First-principles data

GeO2 glass, one H2O molecule, at one cell's bottleneck, in a ring of 9 Ge and 9 O atoms, centred 2.26 Å from the nearest atom of the undisturbed glass, closest contact H to O 1.86 Å by PBE0-D3(BJ) on r²SCAN+rVV10 geometries (remark: not checked against measurements; a learned potential made the glass; a lower path may be missing) => activation energy for permeation, from the gas phase to the top of the easiest path through the glass -0.01 eV, activation energy for diffusion, from the most stable site to the top of the easiest path through the glass 0.76 eV
GeS2 glass, one CO2 molecule, diffusion bottleneck in a single cell, its center 1.87 Å from the closest atom of the guest-free glass, closest contact d(O–S) = 2.87 Å by rev-vdW-DF2 on r²SCAN+rVV10 geometries (remark: not checked against measurements; a learned potential made the glass) => activation energy for permeation, from the gas phase to the top of the easiest path through the glass 0.49 eV
GeSe2 glass, one Xe atom, at one cell's bottleneck, in a ring of 10 Ge and 10 Se atoms, centred 2.48 Å from the nearest atom of the undisturbed glass, closest contact Xe to Se 3.20 Å by r²SCAN on r²SCAN+rVV10 geometries (remark: not checked against measurements; a learned potential made the glass; the top is approximate, as no saddle converged) => activation energy for permeation, from the gas phase to the top of the easiest path through the glass 1.25 eV, activation energy for diffusion, from the most stable site to the top of the easiest path through the glass 1.07 eV
La2Si2O7 glass, one H2O molecule, at one cell's bottleneck, in a ring of 2 La, 4 Si and 6 O atoms, centred 1.7 Å from the nearest atom of the undisturbed glass, closest contact H to O 1.52 Å by rev-vdW-DF2 on r²SCAN+rVV10 geometries (remark: not checked against measurements; a learned potential made the glass; for the intact gas, which may also react with the glass; a lower path may be missing) => activation energy for permeation, from the gas phase to the top of the easiest path through the glass 1.14 eV
normal-density amorphous SiO2 generated by bond switching, one HCl molecule, at one cell's bottleneck, in a ring of 7 Si and 7 O atoms, centred 2.27 Å from the nearest atom of the undisturbed glass, closest contact H to O 1.92 Å by rev-vdW-DF2 on r²SCAN+rVV10 geometries (remark: not checked against measurements; the glass is a bond-switching model; the top is approximate, as no saddle converged) => activation energy for permeation, from the gas phase to the top of the easiest path through the glass 1.09 eV, activation energy for diffusion, from the most stable site to the top of the easiest path through the glass 1.35 eV
amorphous SiOₓ with x = 1.5 (modelled as Si44O66), one NH3 molecule, at one cell's bottleneck, in a ring of 9 Si and 6 O atoms, centred 1.85 Å from the nearest atom of the undisturbed glass, closest contact H to O 1.90 Å by r²SCAN+rVV10 (remark: not checked against measurements; the glass is a bond-switching model; for the intact gas, which may also react with the glass) => activation energy for permeation, from the gas phase to the top of the easiest path through the glass 0.80 eV, activation energy for diffusion, from the most stable site to the top of the easiest path through the glass 1.46 eV, change in the permeation barrier due to zero-point motion 0.11 eV
MgAl2O4 glass, one triplet O2 molecule, at one cell's bottleneck, in a ring of 3 Al, 2 Mg and 5 O atoms, centred 1.61 Å from the nearest atom of the undisturbed glass, closest contact O to O 2.21 Å by r²SCAN+rVV10 (remark: not checked against measurements; a learned potential made the glass; bonds of the glass change; the search can miss sites where the gas takes an electron or reacts; for the intact gas, which may also react with the glass; the gas is partly an ion, which semilocal DFT favours; a lower path may be missing) => activation energy for permeation, from the gas phase to the top of the easiest path through the glass 3.14 eV, activation energy for diffusion, from the most stable site to the top of the easiest path through the glass 2.80 eV, change in the permeation barrier due to zero-point motion 0.06 eV
TiSi2O6 glass, one NO molecule, at one cell's bottleneck, in a ring of 3 Ti, 3 Si and 6 O atoms, centred 2.16 Å from the nearest atom of the undisturbed glass, closest contact N to O 2.32 Å by PBE0-D3(BJ) on r²SCAN+rVV10 geometries (remark: not checked against measurements; a learned potential made the glass; the search can miss sites where the gas takes an electron or reacts) => activation energy for permeation, from the gas phase to the top of the easiest path through the glass 0.95 eV, activation energy for diffusion, from the most stable site to the top of the easiest path through the glass 1.25 eV